{"compound": "MnCrN2F2", "space_group": "No. 65", "system": "(1,1) superlattice", "method": "MS2", "theoretical band gap [eV]": 0.00}
{"compound": "lead selenide (PbSe)", "system": "sheet", "method": "rev-vdW-DF2", "remark": "doubtful", "electron affinity χ [eV]": 4.64}
{"compound": "Ti-Ni-Cu compound Ti2NiCu", "space_group": "No. 129", "method": "EAM (force field)", "average volume per atom [Å³/atom]": 14.5}
{"compound": "SnGeS3Se", "space_group": "No. 156", "system": "(1,1) superlattice", "method": "LDA", "theoretical band gap [eV]": 0.00}
{"compound": "Ti-Nb compound Ti5Nb", "space_group": "No. 8", "method": "PBE", "average nearest-neighbor distance around Ti (CN = 12) [Å]": 2.921}
{"compound": "cubic perovskite KSnI3", "space_group": "No. 221", "method": "PBE", "density ρ [g/cm^3]": 3.634, "average nearest-neighbor distance [Å]": 3.393, "lattice constant a [Å]": 6.267, "average nearest-neighbor distance around K (CN = 12) [Å]": 4.431}
{"compound": "zirconium titanium silicide (ZrTiSi2)", "space_group": "No. 31", "method": "r²SCAN", "density of states N(E) averaged over approximately E_F ± 0.4 eV [states/eV per atom]": 0.344}
{"compound": "magnesium cadmium zinc sulfide (MgCdZn2S4)", "space_group": "No. 156", "system": "(1,1) superlattice", "method": "PBE", "effective mass of electrons [m₀]": 0.19}
{"compound": "gallium sulfide (GaS)", "system": "sheet, 2L, parallel orientation, S eclipsing S", "method": "rev-vdW-DF2", "electron affinity χ [eV]": 4.04}
{"compound": "HfSeTe", "system": "sheet, two layers, parallel, Te over Hf", "method": "optB88-vdW", "remark": "doubtful", "E_vac − E_F [eV]": 5.08}
{"compound": "Fe-Co-Ni compound FeCoNi", "space_group": "No. 156", "method": "MACE-MPA-0 (machine-learned potential)", "ΔE_f [eV/atom]": 0.03}
{"compound": "NaLiTaNbO6", "space_group": "No. 146", "system": "(2,2) superlattice", "method": "PBE", "theoretical band gap [eV]": 3.18}